pristine Rh(111), band of the rock of NH2 bonded to two Rh (2 modes per cell) at the reacting site after the step N2H4 → NH2* + NH2* (N2H4 dissociates at its N-N bond), simulation cell of 1.0 nm² by GGA-PBEsol (remark: not checked against measurements; the product may have lower forms) -> out-of-plane IR intensity per cell 0.0 km/mol
Si(100)-(2×1), with one OH and one H on each dimer, and every OH on the same side of the row, band of the rock of CH3 bonded to C (mixed with the rock of CH3 bonded to N; the highest in wavenumber of 3 such; 2 modes per cell) at the reacting site after the step O-H* + Hf(NEtMe)4 → O-Hf(NEtMe)3* + HNEtMe, 1.2 nm² cell by GGA-PBEsol (remark: not checked against measurements; the product may have lower forms) -> out-of-plane IR intensity per cell 1.3 km/mol
bare InAs(110), band of the symmetric Si-C stretch of CH3 bonded to Si (one mode per cell) at the reacting site after the step SiMe3(NMe2) → SiMe3* + NMe2*, 1.6 nm² cell by rev-vdW-DF2 (remark: not checked against measurements; the product may have lower forms) -> out-of-plane IR intensity per cell 3.8 km/mol
OH-terminated α-cristobalite SiO2(101) with 4.9 single Si-OH groups per nm², band of the rock of CH3 bonded to Si (mixed with the antisymmetric Si-C stretch of CH3 bonded to Si; the 3rd highest in wavenumber of 3 such; 2 modes per cell) at the reacting site before the step O-SiMe3* + ZrCl4 → O-ZrCl3* + SiMe3Cl (earlier: SiMe3(NMe2) binds at O-H and loses NMe2 as HNMe2), simulation cell of 1.6 nm² by GGA-PBEsol (remark: not checked against measurements; less sure, as it couples to atoms that were held; rough, from few k-points) -> IR intensity per cell summed over both in-plane directions 33 km/mol
hydroxylated (0001) face of La2O3 in the hexagonal phase with an areal density of 10.0 OH per nm², band of the Mo-O stretch of O bonded to La and Mo (one mode per cell) at the reacting site after the step O-H* + MoO2Cl2 → O-MoO2Cl* + HCl, simulation cell of 1.2 nm² by r2SCAN+rVV10 (remark: not checked against measurements; one of several forms of this termination; the product may have lower forms) -> out-of-plane IR intensity per cell 35 km/mol
bare p(2x2) Ge(100) slab with buckled Ge–Ge dimers, band of the C-H stretch of CH3 bonded to N (the highest in wavenumber of 3 such; 3 modes per cell) at the reacting site after the step Hf(NMe2)4 → Hf(NMe2)3* + NMe2*, simulation cell of 1.3 nm² by GGA-PBEsol (remark: not checked against measurements; another conformer than in r2SCAN+rVV10; the product may have lower forms; rough, from few k-points) -> IR intensity per cell summed over both in-plane directions 120 km/mol
OH-terminated amorphous InGaZnO4 (6.9 OH nm⁻²), band of the Si-O stretch of O bonded to Ga and Si (mixed with the Ga-O stretch of O bonded to Ga and Si; one mode per cell) at the reacting site before the step O-H* + O-SiH3* → (O)2SiH2* + H2 (earlier: SiH3(NiPr2) binds at O-H and loses NiPr2 as HNiPr2), simulation cell of 1.2 nm² by GGA-PBEsol (remark: not checked against measurements; one small patch, and a learned potential made the glass; rough, from few k-points) -> IR intensity per cell summed over both in-plane directions 180 km/mol
β-Si3N4(0001) (NH2: 6.0 nm⁻², NH: 6.0 nm⁻²), band of the symmetric N-H stretch of NH2 bonded to Si (one mode per cell) at the reacting site after the step N-H* + Hf(NEtMe)4 → N-Hf(NEtMe)3* + HNEtMe, simulation cell of 1.5 nm² by GGA-PBEsol (remark: not checked against measurements; the product may have lower forms) -> out-of-plane IR intensity per cell 1.4 km/mol